hydroxylated (101) face of α-cristobalite SiO2 with 4.9 OH nm⁻² present as single silanols, band of the bend of OH bonded to Hf (mixed with the Hf-O stretch of OH bonded to Hf; bend of OH bonded to Hf and Si; one mode per cell) at the reacting site after the step Hf-O-H* + SiCl4 → Hf-O-SiCl3* + HCl (earlier: HfCl4 binds at O-H and loses Cl as HCl, then H2O replaces the grafted group's Cl with OH, releasing HCl (three times)), 1.6 nm² per periodic cell by r2SCAN+rVV10 (remark: not checked against measurements; the product may have lower forms; less sure, as it couples to atoms that were held) => infrared intensity (per cell, field normal to the surface) 15 km/mol
clean Si(111)-2×2 with adatoms, band of the antisymmetric P-H stretch of PH2 bonded to Si (one mode per cell) at the reacting site after the step PH3(g) → PH2* + H* (at an adatom and the nearest rest atom (bare Si and bare Si)), 1.5 nm² per periodic cell by DFT (PBEsol) (remark: not checked against measurements; the product may have lower forms) => infrared intensity (per cell, field normal to the surface) 0.0 km/mol
β-Si3N4(0001) surface terminated with 6.0 OH and 6.0 NH per nm², band of the antisymmetric Si-N stretch of NH bonded to two Si (one mode per cell), 1.5 nm² per periodic cell by DFT (PBEsol) (remark: not checked against measurements; less sure, as it couples to atoms that were held; rough, from few k-points) => infrared intensity (per cell, summed over both in-plane directions) 0.2 km/mol